Calculated properties

DD-RSH-CAM gives strontium replacing indium in rhombohedral zinc indium gallium oxide ZnInGaO$_4$ (space group R3m, #160) (remark: a lower state may be missing; the carriers may be the host's own; a charge may not be stable; a further charge may be stable; this method missed its lab check) a maximum stable charge state of 1 e.